DFT results

Formula  System  Functional  Remark  Initial-state Ga 1s core-level shift (CLS) from the mean Ga binding energy in the defect-free film [eV]  Initial-state chemical shift of the Ga 1s XPS binding energy from the same atom's defect-free value [eV]
low-density a-InGaZnO<sub>4</sub> (ρ = 5.24 g/cm³)  Ga atom (bonded to 4 O; 3.35 Å from the defect) at interstitial H (charge -1; as H on metal; nearest metals Zn at 1.7 Å, Zn at 1.8 Å, Ga at 3.3 Å, In at 3.5 Å and In at 3.6 Å)  r²SCAN  not checked against measurements; a learned potential made the glass; usually not the lowest form at this charge; includes a lasting rearrangement of the glass; without the cell's charged background, about 0.2 eV higher per unit of positive charge; with the core hole its sign may differ  -0.07  -0.07